Ca2Al3Si4 (Cmc21): theory against experiment

Band gap: calculated: r2SCAN 0.00 eV | measured: 0 eV (a metal, no gap)